Crystal & System & Functional & Remark & Result \\
\hline
GaN(10$\bar{1}$0) with each topmost Ga capped by one OH and each topmost N by one H & etch step *Ga + *OH + HF(g) + H2O(g) → *Ga-F + H2O(g) + H2O(g) (HF turning OH into H2O, with H2O as the proton's relay), 0.99 nm² cell & r²SCAN+rVV10 & charges from the smooth valence density & QTAIM charge of the reacting F atom in the transition state -0.81 e \\
wz-AlN:Mg,Si with 16.7% Mg and 16.7% Si as percentages of all cation sites & stress-free, one quasi-random Al32Mg8Si8N48 cell & r²SCAN+rVV10 & - & V per cation 20.96 Å3; c/a 1.599; average internal structural parameter u 0.3819 \\
underdense amorphous InGaZnO$_{4}$ of density 5.24 g/cm³ & O atom (bonded to 1 In and 3 Zn; 3.28 Å from the defect) at interstitial H (charge -1; as a hydroxyl; nearest metals Zn at 2.7 Å, In at 2.8 Å, Ga at 2.8 Å, In at 3.0 Å and Zn at 3.1 Å) & HSE06 on r²SCAN geometries & such values missed their lab check; a learned potential made the glass; metals trap two of the electrons, and in HSE06 such forms are almost never as stable as charge +1; includes a lasting rearrangement of the glass & C_Q (e²qQ/h) of ¹⁷O 2.17 MHz \\
Mo(cyclo[CCHCHCHCH])* on Mo(110) & - & rev-vdW-DF2 & this method missed its lab check & formation energy referenced to solid Mo and gas-phase CH$_{4}$ and H$_{2}$ 5.07 eV \\
oxygen vacancy near the a-HfO$_{2}$/a-InGa$_{3}$Zn$_{2}$O$_{8}$ interface & 0.9 Å into the amorphous HfO2 from interface 2, at a site bonded to 2 Hf + 1 Zn & TASK & one site in one model; one charge is only metastable; not converged with the cell's size; a lower structure may be missing; the same calculation in HSE06 missed its lab check & (+2/+1) charge transition level above the a-InGa$_{3}$Zn$_{2}$O$_{8}$ VBM 2.99 eV \\
regular Si-Si bond near the interface of SiO2 on Si(001) under 1.5% biaxial tension & 1.5 Å into the Si from interface 1, at a site bonded to 1 O + 3 Si & HSE & one site in one model; one charge is only metastable; this method missed its lab check & (+2/0) charge transition level above the Si VBM -0.91 eV; thermodynamic transition level (+2/0), energy below the conduction band minimum of Si 1.79 eV; (+2/0) charge transition level above the a-SiO$_{2}$ VBM 2.60 eV; trap level (+2/0) below E$_{C}$ of a-SiO$_{2}$ 4.87 eV \\
Ce-doped antipolar orthorhombic Pbca HfO$_{2}$ with 6.25% of the cation sites occupied by Ce & clamped to the polar phase's (111) plane at 0% biaxial strain, in its own lowest orientation, one quasi-random Hf30Ce2O64 cell & GGA-PBEsol & not checked against measurements & minimum pseudocubic lattice parameter 5.033 Å; intermediate pseudocubic lattice parameter 5.070 Å; longest pseudocubic lattice constant 5.237 Å \\
N on O's site in amorphous Ga-Zn oxide (Ga:Zn = 5:1) & at an O site originally bonded to Ga at 1.85 Å, Ga at 1.85 Å, Ga at 1.89 Å, Fermi level at the conduction band minimum, against ½N2 and ½O2 & DD-PBE0 & a learned potential made the glass; not checked against measurements, and a related check on crystals missed; one site in one model & defect formation energy, q = +1 5.96 eV; defect formation energy, q = -1 2.45 eV \\
acetylacetone (enol) adsorbed on fluorinated anatase TiO2(101), with 5.2 terminal F and 5.2 bridging F per nm² & coverage 0.86 per nm², intact & r²SCAN+rVV10 & not checked against measurements; a bond of the surface opens & E$_{ads}$ (negative for stable adsorption) -0.79 eV \\
gaseous SnH3(vinyl) & name: trihydrido(vinyl)tin & ωB97M-V//ωB97X-D3(BJ) & - & energy of the rearranged cation relative to the cation at the neutral geometry -2.50 eV \\
C$_{6}$H$_{6}$ adsorbed on Al-terminated γ-TiAl(110) & - & rev-vdW-DF2 & - & ΔZPE of adsorption 0.02 eV; q$_{Bader}$(ads) -0.04 e; Δφ on adsorption at 1.37 nm² per adsorbate -0.26 eV; wavenumber of the stiffest harmonic adsorbate mode 3099 cm-1 \\
reaction of adsorbed WF$_{6}$ with adsorbed BH$_{2}$ to form adsorbed WF$_{5}$ and BH$_{2}$F on W(110) & - & harmonic transition-state theory on r²SCAN+rVV10//rev-vdW-DF2 & the same calculation in rev-vdW-DF2 missed its lab check on barriers; an adsorbed state has a lower form, perhaps behind a barrier; the path may rise further; only an estimate, as no saddle converged; further bonds break past the saddle & log10 of the forward rate constant in s⁻¹ at 200 °C, per site at unit coverages 7.0; log10 of the forward rate constant in s⁻¹ at 300 °C, per site at unit coverages 7.8; log10 of the forward rate constant in s⁻¹ at 400 °C, per site at unit coverages 8.4 \\